amorphous multicomponent oxide with In, Ga and Zn cations in a mole ratio of 10:1:1, In atom (bonded to 6 O; 3.91 Å from the defect) at interstitial H (charge +1; as a hydroxyl; nearest metals In at 2.5 Å, In at 2.7 Å, Ga at 2.7 Å, In at 2.8 Å and In at 2.9 Å) | HSE06 on r2SCAN geometries (remark: such values missed their lab check, which had only other elements; a learned potential made the glass; includes a lasting rearrangement of the glass) | ¹¹⁵In NQCC (C_Q): 147 MHz
amorphous In-Ga-Zn oxide (In:Ga:Zn = 3:1:2), In atom (bonded to 6 O at 2.09 to 2.29 Å), defect-free, quenched sample 1 | LAK on r2SCAN geometries (remark: such values missed their lab check, which had only other elements; a learned potential made the glass) | ¹¹⁵In NQCC (C_Q): -149 MHz
amorphous multicomponent oxide with In, Ga and Zn cations in a mole ratio of 4:1:1, In atom (bonded to 5 O and 1 H; to 6 O without the defect; 2.10 Å from the defect) at an O vacancy holding one H (charge +1; as H on metal; the missing O was bonded to 3 In and 1 Zn; nearest metals Zn at 1.9 Å, In at 2.1 Å, In at 2.2 Å, In at 2.4 Å and In at 3.6 Å) | r2SCAN (remark: such values missed their lab check, which had only other elements; a learned potential made the glass; the sign means little, as η is near 1) | ¹¹⁵In NQCC (C_Q): 139 MHz | quadrupolar asymmetry: 1
underdense amorphous InGaZnO4 of density 5.53 g/cm³, In atom (bonded to 6 O; 3.66 Å from the defect) at interstitial H (charge -1; as H on metal; nearest metals Ga at 1.6 Å, Zn at 2.0 Å, Ga at 2.6 Å, Zn at 3.1 Å and In at 3.2 Å) | LAK on r2SCAN geometries (remark: such values missed their lab check, which had only other elements; a learned potential made the glass; usually not the lowest form at this charge) | ¹¹⁵In NQCC (C_Q): -168 MHz
In2O3 in the amorphous state, In atom (bonded to 5 O; to 6 O without the defect; 2.59 Å from the defect) at an O vacancy (charge +2; the missing O was bonded to 4 In; nearest metals In at 2.5 Å, In at 2.6 Å, In at 2.6 Å, In at 2.8 Å and In at 3.3 Å) | HSE06 on r2SCAN geometries (remark: such values missed their lab check, which had only other elements; a learned potential made the glass) | ¹¹⁵In NQCC (C_Q): 319 MHz
indium gallium oxide (amorphous, 1 In per 1 Ga), In atom (bonded to 5 O; 3.10 Å from the defect) at an O vacancy holding one H (charge -1; as H on metal; the missing O was bonded to 1 In and 2 Ga; nearest metals Ga at 1.9 Å, Ga at 2.1 Å, In at 2.2 Å, In at 3.5 Å and Ga at 3.7 Å) | LAK on r2SCAN geometries (remark: such values missed their lab check, which had only other elements; a learned potential made the glass; metals trap two of the electrons, and in HSE06 such forms are almost never as stable as charge +1) | ¹¹⁵In NQCC (C_Q): 312 MHz
amorphous multicomponent oxide with In, Ga and Zn cations in a mole ratio of 2:1:1, In atom (neighbours O at 2.10, 2.11, 2.20 and 2.22 Å; H at 1.80 Å; nearest metal In at 3.28 Å; 1.8 Å from the defect) at an O vacancy holding one H (charge +1; as H on metal; the missing O was bonded to 3 In and 1 Zn; nearest metals In at 1.9 Å, In at 2.5 Å, Zn at 2.6 Å, In at 2.7 Å and In at 3.3 Å) | HSE06 on r2SCAN geometries (remark: such values missed their lab check, which had only other elements; a learned potential made the glass; includes a lasting rearrangement of the glass) | ¹¹⁵In NQCC (C_Q): -251 MHz | quadrupolar asymmetry: 0.29
amorphous In-Ga-Zn oxide (In:Ga:Zn = 4:2:3), In atom (bonded to 6 O; 2.53 Å from the defect) at interstitial H (charge -1; as a hydroxyl; nearest metals Zn at 2.5 Å, In at 2.5 Å, In at 2.5 Å, In at 2.7 Å and Zn at 2.9 Å) | r2SCAN (remark: such values missed their lab check, which had only other elements; a learned potential made the glass; it may ionize in a larger cell; metals trap two of the electrons, and in HSE06 such forms are almost never as stable as charge +1) | ¹¹⁵In NQCC (C_Q): -91 MHz | quadrupolar asymmetry: 0.62